First-principles data

r2SCAN-D4//ωB97X-D3(BJ) gives Br⁻ production by DEA to gas-phase AsO$_2$Br with AsO$_2$ as the neutral fragment (remark: not checked against measurements) a thermochemical threshold energy at 0 K of -1.22 eV.
r2SCAN+rVV10 gives wz-Al$_{0.67}$Sc$_{0.33}$N with a cation-site Ga concentration of 8.33% (film orientation (0001), +2% biaxial strain, Al$_{28}$Sc$_{16}$Ga$_4$N$_{48}$ simulation cell, one quasi-random structure) a mean Born effective charge of N (perpendicular to c) of -2.77 e and a mean Born effective charge of N (along c) of -3.00 e.
PBE0-D3(BJ)//ωB97X-D3(BJ) gives the gas-phase negative-ion formation process FeI + e⁻ → I + Fe⁻ (remark: not checked against measurements; includes a large, rough spin-orbit shift; a ground state's spin is unsure) a thermochemical threshold energy at 0 K of 2.19 eV.
RPBE//rev-vdW-DF2 gives cyclo-[C(C(CH$_2$)(CH$_3$))CHCHC(CH$_2$)CHCH] on Ru(0001) (remark: the same calculation in rev-vdW-DF2 missed its lab check) a formation energy (against CH4(g) and H2(g)) of 10.66 eV.